Simulation summary

Mg4Cd2S5O in #8 by MACE-MPA-0 (machine-learned potential) -> volume 22 Å³ per atom
Zr2Hf4Mg3 in #2, at 3 GPa by PET-MAD-S 1.6 (machine-learned potential) -> volume 22 Å³ per atom
CdI2-type NiO2 by vdW-DF3-opt1 (remark: doubtful: it relaxed to a cell whose proportions differ from the given one's by over 8%) -> volume 10 Å³ per atom
NiCo3Rh2Ti2 in #69 by PET-MAD-S 1.6 (machine-learned potential) -> volume 12 Å³ per atom